Computed values

At the MACE-MPA-0 (machine-learned potential) level, Mg3Zn2CdO6 (Pm) shows a bulk modulus of 108 GPa. According to DFT-r2SCAN, a vanadium-for-titanium substitution in Hf3ZrTi2N6 (P-1) (on 1 of 4 sublattice sites) has a length of lattice vector a of 3.159 Å, a lattice constant b of 5.438 Å, a lattice parameter c of 8.325 Å, an avg. dopant–NN distance (6 neighbors) of 2.218 Å and a ΔV_atom/V_atom of 0.065 %. At the HSEsol level, CrOCl (Pmmn) shows a magnetic moment of 1.0 μ_B/atom. At the BLYP level, VRu2IrO8 (Pm) shows a magnetic moment of 0.0 μ_B/atom. At the rVV10 level, SnSiTe (P4/nmm) shows a length of lattice vector a of 3.802 Å, a lattice parameter c of 11.05 Å, a density ρ of 5.708 g/cc, a ⟨d_NN⟩ of 2.962 Å and a mean spacing of neighbouring layers of 11.05 Å. At the DFT-PBE level, Cs2NiO2 (I4/mmm) shows a magnetic moment of 0.4 μ_B/atom. According to RPBE, an oxygen-for-nitrogen substitution (ON) (site 4 of 7) in Hf7ZrCN7 (P1) (on 1 of 14 sublattice sites) has a D(E) averaged from about 0.4 eV below to about 0.4 eV above E_F of 0.233 states/eV per atom. According to DFT (LDA), SnPbGe2 (R3m) has a formation energy of 0.1 eV atom⁻¹.